{"formula": "cubic LaAl2", "sg": "Fd-3m", "case": "in the unit cell of EuAl2", "xc": "PBEsol", "nearest-neighbor distance averaged over all atoms [Å]": 2.972, "mean La-site bond distance (CN = 16) [Å]": 3.332}
{"formula": "monoclinic In4Ga3ScN8", "sg": "Pm", "case": "in the unit cell of In4Ga3AlN8", "xc": "mBJ", "calculated energy band gap [eV]": 1.7}